Calculations on a Fe-on-La substitution (FeLa) in hexagonal La2O3 in P-3m1, #164 (net spin 5 μB at charge 0 and 4 μB at charge -1) with HISS (remark: such values missed their lab check) yield a vertical emission energy for radiative capture of an electron by the defect in charge state 0 of 1.12 eV and a vertical electron photoionization energy of the defect in charge state -1 of 4.47 eV. Calculations on a W atom (in Cl4W; bonded to 4 Cl, and to 2 O of the surface) of the adsorbed product of the step O-H* + O-WCl5* → (O)2WCl4* + HCl (earlier: WCl6 binds at O-H and loses Cl as HCl) on amorphous SiO2 with 4.1 OH per nm² (coverage 0.69 per nm²) with r2SCAN ΔSCF on r2SCAN+rVV10 geometries (remark: not checked against measurements; one small patch, and a learned potential made the glass; the surface is metastable, as it has a lower form; the product may have lower forms; less sure for a transition metal in a compound) yield a W 4f7/2 binding-energy shift excluding final-state relaxation, relative to W coordinated to 6 Cl in gaseous WCl6 of -0.12 eV. With r2SCAN on r2SCAN+rVV10 geometries, we obtain for the reaction Ti-O + H2 → Ti-H + H-O of one molecule with one Ti-O bond in amorphous SrTiO3 (at one 1.98 Å bond picked for a low transition state, with the attacked Ti bonded to 5 O, and the leaving O to 3 Ti and 1 Sr at angles of 96°, 107° and 156° to the bond) (remark: the same calculation in r2SCAN+rVV10 missed its lab check on reaction energies; a learned potential made the glass; other bonds change too; the search is unsure in glasses with a metal; reducing the cations instead may be far more favourable; the attacked bond doesn't fully break) an energy of the product minus that of the free molecule plus the empty glass of 0.35 eV. Calculations on an Ag-on-Si substitution (AgSi) in 4H-SiC (4H polytype, charge -2, spin 1/2, on the hexagonal site of Si, about C1 symmetry) with DD-PBE0 on HSE06 geometries yield a total net spin on silver atoms of 0.20 electrons, a total net spin on carbon atoms of 0.73 electrons and a total net spin on silicon atoms of 0.07 electrons. With rev-vdW-DF2, we obtain for the reaction HCN* → CN* + H* on Ir(100) a dTS(C-H), breaking bond of 1.44 Å, a ν_imag of the transition state (magnitude, slab frozen) of 773 cm⁻¹, a Bader charge on the adsorbate in the transition state (net) of -0.66 e and a zero-point energy contribution to the forward activation barrier of -0.13 eV. Calculations on CH3CHCH2* on Si-terminated CoSi2(111) precovered with 16.1 Si*/nm² (1.12 nm² cell) with RPBE//rev-vdW-DF2 (remark: the same calculation in rev-vdW-DF2 missed its lab check on clean surfaces) yield an E_ads (negative if bound) of -0.49 eV and an E_ads − E_ads(clean surface), positive if weaker of -0.69 eV. Calculations on S migration by the vacancy mechanism in zinc-blende InP in F-43m (path: the lowest for long-range travel, on P's site, paired with a vacancy of P, charge +2) with DFT-r2SCAN (remark: the pair may not be bound; this method missed its lab check) yield an activation volume for migration (positive when the barrier increases with pressure) of 7.7 Å3, a strain derivative of the migration barrier for biaxial strain in the (001) plane (tensile positive), minimum over orientations of -127 meV/%, a dE_m/dε for in-plane biaxial strain, (001) plane (ε > 0 in tension, max. over orientations) of 142 meV/%, a (∂Em/∂ε)_min over orientations, uniaxial stress along [110], tension positive of -96 meV/% and a (∂Em/∂ε)_max over orientations, uniaxial stress along [110], tension positive of 75 meV/%. With rev-vdW-DF2, we obtain for the reaction 2 AlH3(N(CH3)3)(g) + WO2Cl2(g) → W(s) + 2 AlCl(g) + 4/3 N(CH3)3(g) + 2 CO(g) + 6 H2(g) + 1/3 N2(g) (remark: this method missed its lab check, putting depositions too far uphill) a reaction energy from total electronic energies of 5.91 eV, a thermodynamic driving force as ΔG of reaction at 200 °C, each gas at 1 bar of -0.49 eV, a thermodynamic driving force as ΔG of reaction at 300 °C, each gas at 1 bar of -1.63 eV and a thermodynamic driving force as ΔG of reaction at 400 °C, each gas at 1 bar of -2.78 eV. With harmonic transition-state theory on optB88-vdW//rev-vdW-DF2, we obtain for the reaction CH2CCHNCH2* → CH2CCHNCH* + H* on Al/Cu-terminated θ-CuAl2(101) (remark: the same calculation in rev-vdW-DF2 missed its lab check on barriers) a log10 of the forward rate constant in s⁻¹ at 200 °C of 2.6, a log10 of the forward rate constant in s⁻¹ at 300 °C of 4.5, a log10 of the forward rate constant in s⁻¹ at 400 °C of 5.8, a log10 of the reverse reaction rate per site in s⁻¹ at unit coverages and 300 °C of 8.5 and a log10 of the reaction probability per incident gas molecule at 300 °C of 0.0. Calculations on a Ge dangling bond backed by two O and one Ge near the GeO2/Ge(001) interface (model 2) (1.1 Å into the amorphous GeO2 from interface 1, total charge 0, reaction: Ge-H + H′2 → Ge-H′ + HH′) with DFT-r2SCAN (remark: one path at one site in one model; only H's modes are counted; not checked against measurements) yield a ΔZPE of the forward barrier for H of -0.027 eV, a zero-point energy correction to the forward activation energy, with deuterium of -0.019 eV, a zero-point correction to the reverse barrier with hydrogen of -0.075 eV, a zero-point correction to the reverse barrier with deuterium of -0.053 eV, a zero-point energy contribution to ΔE of reaction, with hydrogen of 0.048 eV and a ZPE correction to the reaction energy (D) of 0.034 eV. Calculations on polar orthorhombic (Pca21) HfO2 with Gd on 12.5% of the cation sites and compensating vacancies on 3.12% of the O sites ((001) film at 0% biaxial strain, one quasi-random Hf28Gd4O62 cell, uniform polarization reversal with oxygen crossing the cation planes, through Pbcm) with r2SCAN+rVV10 (remark: this method missed its lab check; real films switch at far lower fields) yield an intrinsic coercive field from the maximum slope of the switching path, forward of 20.5 MV/cm and an intrinsic switching field from the maximum slope of the energy path, backward of 31.3 MV/cm. With rev-vdW-DF2, we obtain for MoF* on Si-terminated Mo3Si(110) precovered with 14.8 Si*/nm² (1.35 nm² cell) (remark: the surface itself rearranges; the layer has a lower arrangement that the search missed) a minimum adsorbate–surface Mo–Si distance of 2.41 Å, a d_min(Mo_ads-Mo_surf) of 3.31 Å and an intramolecular Mo–F bond length of the adsorbed species of 1.90 Å. Calculations on an O atom (bonded to 2 In and 2 Ga; 2.61 Å from the defect) at an O vacancy holding one H (charge -1; as H on metal; the missing O was bonded to 4 Ga; nearest metals Ga at 1.4 Å, Ga at 1.8 Å, Ga at 2.3 Å, Ga at 2.5 Å and Ga at 3.3 Å) in amorphous In-Ga mixed oxide with a molar In-to-Ga ratio of 1:5 with DFT-r2SCAN (remark: not checked against measurements; a learned potential made the glass; it may ionize in a larger cell; metals trap two of the electrons, and in HSE06 such forms are almost never as stable as charge +1; without the cell's charged background, about 0.2 eV higher per unit of positive charge; with the core hole its sign may differ) yield an O 1s binding energy shift in the initial-state approximation, relative to the O mean in the pristine film of -0.19 eV and an initial-state oxygen 1s core-electron binding energy minus that of the same atom without the defect of -0.40 eV. With DFT-HSE06, we obtain for a Ge vacancy near the SiO2/Si0.75Ge0.25(110) interface (Si0.75Ge0.25 strained to Si) (4.6 Å into the Si0.75Ge0.25 from interface 2, at a site bonded to 4 Si) (remark: one site in one model; one charge is only metastable; a nearby site is lower; a lower state of another sort isn't counted; includes a wider rearrangement of the stack; the carrier is trapped on other atoms nearby; its rebonding leaves an atom further out short of a bond; this method missed its lab check; includes rebonding) a position of the vertical 0 → -1 level above the top of the valence band of Si0.75Ge0.25 of 0.68 eV, a position of the vertical -1 → 0 level above the top of the valence band of Si0.75Ge0.25 of 0.58 eV, a reorganisation energy released in charge state 0 after vertical charge transition from -1 of 1.23 eV and a ΔQ (0/-1) of 20.6 amu^½ Å. With DFT-r2SCAN, we obtain for Zn on Ga's site next to a vacancy of As in zinc-blende GaAs in F-43m (charge 0) (remark: such values missed their lab check; one k-point can split like atoms by about 0.3 eV) an As 3d binding-energy shift from the defect-free crystal in the initial-state approximation (average of 3 atoms 3.0 Å from the defect center) of -0.24 eV, an As 3d binding-energy shift from the defect-free crystal in the initial-state approximation (average of 2 atoms 4.0 Å from the defect center) of 0.05 eV, an As 3d binding-energy shift from the defect-free crystal in the initial-state approximation (average of 2 atoms 4.2 Å from the defect center) of -0.07 eV, an As 3d binding-energy shift from the defect-free crystal in the initial-state approximation (average of 2 atoms 4.3 Å from the defect center) of 0.20 eV and an As 3d binding-energy shift from the defect-free crystal in the initial-state approximation (average of 2 atoms 5.2 Å from the defect center) of -0.06 eV. With DFT-PBEsol, we obtain for off-center N on Si's site in NbSi2 in P6222 (remark: not checked against measurements) a relative formation energy of N (most stable site = 0) under extreme Nb-rich conditions, at which a native defect forms at no energy cost of 0.02 eV, a relative formation energy of N (most stable site = 0) under extreme Si-rich conditions, at which a native defect forms at no energy cost of 2.77 eV and a relative formation energy of N (most stable site = 0) at chemical potentials midway between the two limits of 1.12 eV.